Simulation summary

Q: What does r2SCAN meta-GGA give for SrAgZn2 (space group Pmn21)?
A: The states at the Fermi level is 0.43 per eV per atom.

Q: What does r2SCAN meta-GGA give for Mg<sub>3</sub>Au<sub>2</sub>Sn intermetallic (space group P4/mmm)?
A: The states at the Fermi level is 0.30 per eV per atom.

Q: What does r2SCAN meta-GGA give for Sc3SiSe (space group P21/m)?
A: The states at the Fermi level is 0.81 per eV per atom.

Q: What does r2SCAN meta-GGA give for La3Pt8Al (space group R3m)?
A: The states at the Fermi level is 0.62 per eV per atom.

Task: estimate the r2SCAN meta-GGA result for Mg<sub>2</sub>Au<sub>4</sub>Zn<sub>3</sub> intermetallic (space group C2/m).
Answer: states at the Fermi level 0.25 per eV per atom

Task: estimate the r2SCAN+rVV10 result for Y<sub>3</sub>ScTe<sub>4</sub> (yttrium scandium telluride) (space group Cmmm).
Answer: states at the Fermi level 0.66 per eV per atom

Task: estimate the r2SCAN meta-GGA result for Ag<sub>2</sub>Au<sub>6</sub>Si (silver gold silicide) (space group P-62m).
Answer: states at the Fermi level 0.23 per eV per atom

Q: What does r2SCAN meta-GGA give for La<sub>4</sub>Rh<sub>2</sub>Ga intermetallic (space group Cc)?
A: The states at the Fermi level is 0.82 per eV per atom.

Task: estimate the r2SCAN meta-GGA result for RhPd2Bi4 (space group C2/m).
Answer: states at the Fermi level 0.45 per eV per atom

Task: estimate the r2SCAN meta-GGA result for YNi<sub>4</sub>Si (yttrium nickel silicide) (space group Cmmm).
Answer: states at the Fermi level 0.59 per eV per atom

Q: What does r2SCAN meta-GGA give for TiNb<sub>2</sub>Au intermetallic (space group P4/mmm)?
A: The states at the Fermi level is 1.00 per eV per atom.

Task: estimate the r2SCAN meta-GGA result for Hf<sub>2</sub>Se<sub>3</sub> (hafnium selenide) (space group P2<sub>1</sub>/m).
Answer: states at the Fermi level 0.11 per eV per atom

Task: estimate the r2SCAN meta-GGA result for Zr2Zn2GaAl (space group P-6m2).
Answer: states at the Fermi level 0.35 per eV per atom

Q: What does r2SCAN meta-GGA give for Ba<sub>2</sub>NiZnN (barium nickel zinc nitride) (space group P4/mmm)?
A: The states at the Fermi level is 0.49 per eV per atom.

Q: What does r2SCAN meta-GGA give for W<sub>2</sub>RhIr<sub>2</sub>B<sub>5</sub> (tungsten rhodium iridium boride) (space group Imm2)?
A: The states at the Fermi level is 0.29 per eV per atom.

Task: estimate the r2SCAN meta-GGA result for Sr<sub>2</sub>Pd<sub>3</sub>In intermetallic (space group P6<sub>3</sub>/mmc).
Answer: states at the Fermi level 0.49 per eV per atom